| Formula | Case | Method | Remark | Hafnium 4f7/2 ionisation energy referred to the adsorbate-free surface's vacuum level after calibration against a single measured line [eV] |
|---|---|---|---|---|
| dehydrated amorphous SiO2 with strained, exposed Si sites and 1.4 free OH/nm² | Hf atom (in Br3Hf; bonded to 3 Br, and to 2 O of the surface) of reacted HfBr4 (split into Br3Hf (on O and Si) and Br (on Si)), surface coverage 0.69 nm⁻² | HSE06 ΔSCF on r2SCAN+rVV10 geometries | its lab check passed, but had no case like this; one small patch, and a learned potential made the glass; the surface is metastable, as it has a lower form; its calibration, in a metal, may not carry over; other products may be lower; less sure for a transition metal in a compound | 22.82 |
| clean (-111)-oriented monoclinic HfO2 surface | surface Hf atom (bonded to 6 O, and to Cl of the adsorbate; 1.2 Å below the adsorbate-free surface's top heavy atom; one of 2 alike) beside the adsorbed product of the step HfCl3* → HfCl2* + Cl* (earlier: HfCl4 dissociates at its bond to Cl), surface coverage 0.76 nm⁻² | PBEsol ΔSCF on r2SCAN+rVV10 geometries | its lab check passed, but had no case like this; its calibration, in a metal, may not carry over; the product may have lower forms; less sure for a transition metal in a compound | 21.38 |